Computed values

At the r2SCAN level, the V_Ti^{×} defect (5-fold site) in hexagonal Ti5P3 (titanium phosphide) in P6_3/mcm, #193 (32-atom supercell, P-rich conditions) shows a formation enthalpy of 0.17 eV. According to PBEsol, the H_i^{×} defect in monoclinic TaAu4 intermetallic in C2/m, #12 (30-atom supercell, Au-rich conditions) has a formation enthalpy of 0.80 eV. At the SCAN+rVV10 level, the As_Au^{×} defect in hexagonal CaAuAs (calcium gold arsenide) in P6_3mc, #186 (relative to the pure elements, supercell of 24 atoms) (remark: doubtful) shows a formation enthalpy of 1.78 eV. At the PET-MAD-S 1.6 (machine-learned potential) level, the V_Si^{×} defect in monoclinic Ba2 Se5 Si1 in Cm, #8 (relative to the pure elements, supercell of 32 atoms) (remark: doubtful: the cell, or its vacuum, may be too small for this result) shows a formation enthalpy of 3.33 eV.